nickel monogermanide (#191); PET-OMat-S (machine-learned potential); energy relative to the Pnma phase 67.16 meV/atom
Ag1 Te1 Tl1 (#129); PET-OMat-S (machine-learned potential); energy relative to the Pnma phase 0.98 meV/atom
calcium orthosilicate (#15); MACE-MPA-0 (machine-learned potential); energy relative to the Pnma phase 57.44 meV/atom
nickel monosilicide (#225); DFT (LDA) (remark: doubtful: it includes the strain energy of another functional's geometry); energy relative to the Pnma phase 563.0 meV/atom
hafnium monosilicide (#63); vdW-DF3-opt2 (remark: doubtful: it includes the strain energy of another functional's geometry); energy relative to the Pnma phase 2.77 meV/atom
lanthanum yttriate (#74); DFT (r2SCAN); energy relative to the Pnma phase 36.86 meV/atom
Hf1 Pt1 Si1 (#216); PBE0 (remark: doubtful: it includes the strain energy of another functional's geometry); energy relative to the Pnma phase 68.54 meV/atom
fluorite-type tin(IV) oxide; RPA@r2SCAN; energy relative to the Pnma phase 107.2 meV/atom
Pt1 Si1 Ti1 (#186); r2SCAN+rVV10 (remark: doubtful: it includes the strain energy of another functional's geometry); energy relative to the Pnma phase 78.57 meV/atom
HfPdSi (C2/m); SCAN (remark: doubtful: it includes the strain energy of another functional's geometry); energy relative to the Pnma phase 94.00 meV/atom